First-principles data

crystal; symmetry; system; functional; remark; formation energy from the elements [eV/atom]; experimental value
BiCaSrKO5; Imm2, #44; -; r2SCAN meta-GGA; -; -2.1; -
Ga2InNi2; P-3m1, #164; -; HSE06 hybrid DFT; doubtful: it includes the strain energy of another functional's geometry; -0.3; -
CsCl-type IrYb; -; -; N12; -; -0.3; -
Nb4Te3SeS4; Pm, #6; -; r²SCAN+D3(BJ); doubtful: it includes the strain energy of another functional's geometry; -0.9; -
Fe3SrBa2O9; P-3m1, #164; -; r2SCAN meta-GGA; -; -2.2; -
NiAg8In5; Amm2; -; r2SCAN meta-GGA; -; 0.0; -
Ga2In2BNP4; Cm, #8; -; PET-MAD-S 1.6 (machine-learned potential); -; -0.2; -
GaAl3Ag4Te8; P1, #1; -; PET-OMat-S (machine-learned potential); -; -0.3; -
Mo3W2S5Se5; Cm, #8; -; rVV10; -; -0.7; -
RhNi2Mo2Mg; I4mm, #107; -; MACE-MPA-0 (machine-learned potential); -; -0.1; -
CaS2C2O6F6; R-3, #148; -; rVV10; -; -1.8; -
SnCdSeTe; R3m, #160; -; rev-vdW-DF2; -; -0.2; -
ThCr2Si2-type Co2SrSi2; I4/mmm, #139; -; BLYP; doubtful: it includes the strain energy of another functional's geometry; -0.5; -
Cd2Pb2S3Te; Cm, #8; -; r2SCAN meta-GGA; -; -0.6; -
Tl5LaTe4; C2/m, #12; -; r2SCAN meta-GGA; -; -0.7; -
SnNiSb2; P3m1, #156; -; mBEEF; doubtful: it includes the strain energy of another functional's geometry; 0.1; -
Sc6Te4S; C2/m; -; r²SCAN+SOC; -; -1.3; -
Hf2Si; P-62m; -; r²SCAN+SOC; -; -0.7; Hf2Si (I4/mcm): formation enthalpy -190 kJ/mol (298 K)
Ga2Al2HgSb4Te; Pm, #6; -; DFT (PBEsol); -; -0.1; -
SnRh2Ti; I4/mmm, #139; -; r2SCAN meta-GGA; -; -0.8; -
CrSeI; P21/m; sheet, 1 layer; r2SCAN meta-GGA; doubtful: it includes the strain energy of another functional's geometry; -0.8; -
InGe6Te8; R-3, #148; -; MACE-MPA-0 (machine-learned potential); doubtful: it includes the strain energy of another functional's geometry; -0.1; -
Hf4Se3STe4; Cm; -; MS1; doubtful: it includes the strain energy of another functional's geometry; -1.1; -
Cu6Ru6Nb3Ir; P3m1; -; r2SCAN meta-GGA; -; 0.0; -
InBi2Se4; R-3m; -; PET-MAD-S 1.6 (machine-learned potential); doubtful: it includes the strain energy of another functional's geometry; -0.5; -
AlPt2Ti; P4/mmm, #123; -; MS-B86bl; doubtful: it includes the strain energy of another functional's geometry; -1.1; -
Al6P5As; C2; -; SCAN+rVV10; doubtful: it includes the strain energy of another functional's geometry; -0.7; -
orthorhombic Ba2SiO4; -; -; BEEF-vdW; -; -3.1; formation enthalpy -2272.3 kJ/mol (orthorhombic, 298 K)
ordered Ta0.2Nb0.8Mo; P4/mmm, #123; -; HSE06 hybrid DFT; doubtful: it includes the strain energy of another functional's geometry; -0.2; -
ZnCu2CaBa2O6; P4/mmm, #123; -; r2SCAN meta-GGA; -; -2.0; -
ordered ZrW0.5Mo1.5; R-3m, #166; -; rSCAN; doubtful: it includes the strain energy of another functional's geometry; -0.1; -
Zn2SiO4-V; Imma, #74; -; MACE-MPA-0 (machine-learned potential); -; -2.1; Zn2SiO4 (R-3): formation enthalpy -1636.7 kJ/mol (298 K)